Within CCSD(T)//ωB97X-D3(BJ), the gas-phase dissociative electron attachment e⁻ + nHexNH2 → NH2CH2CH2CH2CH2 + C2H5⁻ (parent molecule: hexylamine) (remark: not checked against measurements) is found to have a thermochemical threshold energy at 0 K of 3.97 eV.
Within HSE06 hybrid DFT, B19 CdAu (space group Pmma, #51) (remark: not checked against measurements) is found to have a ballistic conductance per area (across the (001) plane) of 0.761 ×10¹⁵ S/m², a ballistic conductance per area (across the (100) plane) of 0.799 ×10¹⁵ S/m², a ballistic conductance per area (across the (010) plane) of 0.807 ×10¹⁵ S/m², a ballistic conductance per area (across the (110) plane) of 0.805 ×10¹⁵ S/m², a ballistic conductance per area (across the (101) plane) of 0.797 ×10¹⁵ S/m² and a ballistic conductance per area (across the (011) plane) of 0.782 ×10¹⁵ S/m².
Site-exchange disorder in hexagonal WAl5 (space group P6322, #182) (long-range order parameter 0.74, where 1 is ordered and 0 random) was studied in DFT (PBEsol), where its shortest distance from W to the nearest W equals 2.62 Å, its shortest distance from W to the nearest Al equals 2.62 Å and its shortest distance from Al to the nearest Al equals 2.63 Å.
Within ωB97M-V/C-PCM//B3LYP-D4, the silicon nitride wet-etch step in which water, aided by H3PO4, cleaves the Si–N bond of Si(OH)2-NH in the ring cluster model Si(OH)2NH(SiH2NH)3 in aqueous solution (3 further explicit waters, etchant at 1 mol/L, associative path) (remark: this method missed its lab check) is found to have a Gibbs energy of the reactant complex relative to the separated reactants (25 °C) of 38.4 kJ/mol, a Gibbs energy of the first transition state relative to the separated reactants (Si-O forms, 25 °C) of 55.6 kJ/mol, a Gibbs energy of the first intermediate relative to the separated reactants (adduct, 25 °C) of 46.1 kJ/mol, a Gibbs energy of the second transition state relative to the separated reactants (H transfer, 25 °C) of 65.2 kJ/mol, a Gibbs energy of the second intermediate relative to the separated reactants (adduct, 25 °C) of 44.2 kJ/mol and a Gibbs energy of the third transition state relative to the separated reactants (Si-N breaks, 25 °C) of 49.8 kJ/mol.